First-principles data

Task: estimate the r2SCAN+rVV10 result for orthorhombic ZrGeTe$_{3}$Se (Pmn2$_{1}$).
Answer: electron effective mass 0.70 m_e

Q: What does r2SCAN+rVV10 give for HfPtSn (F-43m)?
A: The electron effective mass is 0.75 m_e.

Q: What does r2SCAN+rVV10 give for rhombohedral InYSe$_{2}$ (R$\bar{3}$m)?
A: The electron effective mass is 0.73 m_e.

Task: estimate the GGA-PBE result for orthorhombic InAsO$_{4}$ (Cmcm).
Answer: electron effective mass 0.30 m_e

Task: estimate the r2SCAN+rVV10 result for orthorhombic In$_{2}$Te$_{3}$Se$_{2}$ (Cmc2$_{1}$).
Answer: electron effective mass 0.36 m_e

Task: estimate the r²SCAN result for orthorhombic CsSbI$_{4}$ (Cmcm).
Answer: electron effective mass 0.14 m_e

Task: estimate the r²SCAN result for trigonal Bi$_{2}$Mn$_{2}$Ca (P$\bar{3}$m1).
Answer: electron effective mass 0.97 m_e

Q: What does r2SCAN+rVV10 give for Zn7O6Cl2 (P-4m2)?
A: The electron effective mass is 0.33 m_e.

Q: What does r²SCAN give for SmMn3Sb3 (Cmcm)?
A: The electron effective mass is 0.64 m_e.

Q: What does r2SCAN+rVV10 give for orthorhombic AlGa$_{2}$InSb$_{4}$ (Pmn2$_{1}$)?
A: The electron effective mass is 0.13 m_e.

Task: estimate the r²SCAN result for Al4P2S3 (Cc).
Answer: electron effective mass 0.40 m_e

Task: estimate the r2SCAN+D4 result for grumiplucite (Bi2HgS4) (C2/m).
Answer: electron effective mass 0.31 m_e

Task: estimate the r2SCAN+rVV10 result for Tl3AsS3 (R3m).
Answer: electron effective mass 0.43 m_e

Task: estimate the r²SCAN result for chalcopyrite CdGeP$_{2}$ (I$\bar{4}$2d).
Answer: electron effective mass 0.11 m_e

Q: What does r²SCAN give for cubic HfOS (P2$_{1}$3)?
A: The electron effective mass is 1.26 m_e.

Q: What does r²SCAN give for trigonal AlInTeO$_{6}$ (P312)?
A: The electron effective mass is 0.26 m_e.

Q: What does r²SCAN give for hexagonal NbNaO$_{2}$ (P6$_{3}$/mmc)?
A: The electron effective mass is 1.56 m_e.

Task: estimate the r²SCAN result for tetragonal HgMgLi$_{2}$Sb$_{2}$ (I$\bar{4}$2d).
Answer: electron effective mass 0.25 m_e

Q: What does r²SCAN give for Hg4B6O13 (I-43m)?
A: The electron effective mass is 0.55 m_e.

Task: estimate the r2SCAN+rVV10 result for orthorhombic Ca$_{2}$Si (Pnma).
Answer: electron effective mass 0.30 m_e

Task: estimate the r2SCAN+rVV10 result for orthorhombic YSeBr (Pmmn).
Answer: electron effective mass 1.02 m_e

Q: What does r²SCAN give for orthorhombic CdNaSb (Pnma)?
A: The electron effective mass is 0.16 m_e.

Task: estimate the r²SCAN result for BaLaInTe3 (C2/m).
Answer: electron effective mass 0.64 m_e

Q: What does r2SCAN+rVV10 give for Ba2ZnTeO6 (R-3m)?
A: The electron effective mass is 0.40 m_e.